Simulation summary

Q: What does DFT (LDA) give for the Y_Ti defect in L12 TiIr3 (Pm-3m) (substituted fraction x = 1/8)?
A: The electronic DOS in a window of about ±0.4 eV centered on the Fermi energy is 0.795 states/eV per atom.

Task: estimate the HISS result for the neutral N_i defect in monoclinic Ta3WS7Se (Cm) (36 atoms/cell).
Answer: electronic DOS in a window of about ±0.4 eV centered on the Fermi energy 0.346 states/eV per atom

Q: What does DFT-r2SCAN give for a neutral Ru-on-Cu antisite in Hf3RuCu2 (P4/mmm) (24-atom cell)?
A: The electronic DOS in a window of about ±0.4 eV centered on the Fermi energy is 0.673 states/eV per atom.

Task: estimate the DFT-r2SCAN result for monoclinic HfZr6N7 (C2/m).
Answer: electronic DOS in a window of about ±0.4 eV centered on the Fermi energy 0.307 states/eV per atom

Task: estimate the HSE03 result for a neutral Pd vacancy (site 3 of 7) in Pd13Sn2 (P-1) (30-atom cell).
Answer: electronic DOS in a window of about ±0.4 eV centered on the Fermi energy 0.682 states/eV per atom

Q: What does r2SCAN+SOC give for Bi substituting for Sn (site 3 of 3) in NbSn3S7Se (P3m1) (1 in 9)?
A: The electronic DOS in a window of about ±0.4 eV centered on the Fermi energy is 0.229 states/eV per atom.

Q: What does DFT-PBEsol give for ScZr5Zn4 (P4/mmm)?
A: The electronic DOS in a window of about ±0.4 eV centered on the Fermi energy is 0.810 states/eV per atom.

Q: What does DFT-PBEsol give for the S_O defect (next to 1 Cr, 2 Ni and 1 Zn) in orthorhombic ZnCrNiO4 (Imma) (substituted fraction x = 1/16)?
A: The electronic DOS in a window of about ±0.4 eV centered on the Fermi energy is 0.407 states/eV per atom, the spin polarisation near the Fermi level is 85.72 %, the total spin magnetic moment of the cell is 16 μ_B and the largest local spin magnetic moment μ_spin is 2.327 μ_B.

Task: estimate the GFN1-xTB (tight binding) result for the neutral C_Si defect (next to 1 Ge and 3 Si) in orthorhombic GeSi4C (Imm2) (30 atoms/cell).
Answer: electronic DOS in a window of about ±0.4 eV centered on the Fermi energy 0.060 states/eV per atom

Q: What does r2SCAN+SOC give for a neutral Nb vacancy (site 1 of 2) in TaNb5Ir2 (P-4m2) (32-atom cell)?
A: The electronic DOS in a window of about ±0.4 eV centered on the Fermi energy is 0.669 states/eV per atom.

Task: estimate the DFT-PBEsol result for the neutral Va_Si defect (5-fold site) in tetragonal ordered BaAl2Si1.5Ge0.5 (P-4m2) (30 atoms/cell).
Answer: electronic DOS in a window of about ±0.4 eV centered on the Fermi energy 0.372 states/eV per atom

Q: What does DFT-PBEsol give for the Zr_Sc defect in monoclinic ScIrGa2 (P21/m) (substituted fraction x = 1/8)?
A: The electronic DOS in a window of about ±0.4 eV centered on the Fermi energy is 0.557 states/eV per atom.